First-principles data

Calculations on a (0001) slab of Re-Ni compound Re3Ni (No. 194) (spin polarisation off) with r2SCAN meta-GGA yield a WF of 5.4 eV.
Calculations on the (110) surface of NbW3 (Fm-3m) with r2SCAN meta-GGA yield a WF of 4.7 eV.
With r2SCAN meta-GGA, we obtain for a (110) slab of yttrium zirconium nitride (YZr2N3) (No. 129) a WF of 1.9 eV.
Calculations on a (103) slab of Au-Be compound Au2Be (No. 139) with DFT-LDA yield a WF of 5.5 eV.
Calculations on the (01-12) surface of PdAlO2 (R-3m) with r2SCAN meta-GGA yield a WF of 5.0 eV.
With r2SCAN meta-GGA, we obtain for a (210) slab of Mg-Pt-Be compound MgPt2Be2 (No. 127) a WF of 3.9 eV.
Calculations on a (112) slab of Ba-Au-Al compound Ba3Au4Al4 (No. 71) with r2SCAN meta-GGA yield a WF of 3.0 eV.
With r2SCAN meta-GGA, we obtain for a (11-26) slab of Hf-Al compound Hf6Al7 (No. 166) a WF of 4.1 eV.
Calculations on a (130) slab of Sn2SbAs3 (No. 44) with r²SCAN+rVV10 yield a WF of 4.4 eV.
Calculations on a (111) slab of Ni-Zn-Al compound NiZnAl4 (No. 123) (spin polarisation off) with r2SCAN meta-GGA yield a WF of 4.3 eV.
Calculations on a (110) slab of sodium tantalum nitride (NaTa3N5) (No. 63) with r2SCAN meta-GGA yield a WF of 2.1 eV.
With r²SCAN+rVV10, we obtain for a (11-23) slab of hafnium tantalum arsenide (HfTaAs2) (No. 187) a WF of 4.1 eV.
With r2SCAN meta-GGA, we obtain for the (001) surface of MnIrSn (Cmcm) a WF of 3.9 eV.
Calculations on the (11-23) surface of LiGa2 (P6222) with r2SCAN meta-GGA yield a WF of 3.5 eV.
With r²SCAN+rVV10, we obtain for the (110) surface of W5Mo (Cmmm) a WF of 4.1 eV.
Calculations on a (11-20) slab of potassium hafnium rhenium oxide (K2HfReO6) (No. 187) with r²SCAN+rVV10 yield a WF of 4.3 eV.
Calculations on the (101) surface of MnFeSi2 (P21) with r2SCAN meta-GGA yield a WF of 4.9 eV.
Calculations on the (11-20) surface of Ti3Se4 (P63/m) with DFT (PBEsol) yield a WF of 4.5 eV.
With r2SCAN meta-GGA, we obtain for a (112) slab of Li-Pd-Ga compound LiPd2Ga (No. 139) a WF of 4.1 eV.
Calculations on a (118) slab of Rb2Zn2P2Cl (No. 139) with DFT (PBEsol) yield a WF of 3.5 eV.
With r2SCAN meta-GGA, we obtain for the (311) surface of CoGe2 (Cmce) (no spin) a WF of 4.7 eV.
Calculations on a (211) slab of ruthenium osmium silicide (Ru3OsSi4) (No. 229) with DFT (PBEsol) yield a WF of 4.9 eV.
With r2SCAN meta-GGA, we obtain for a (11-20) slab of Nb4As3Se (No. 187) a WF of 4.2 eV.
Calculations on a (01-11) slab of Hg-Ga compound HgGa2 (No. 164) with r²SCAN+rVV10 yield a WF of 4.2 eV.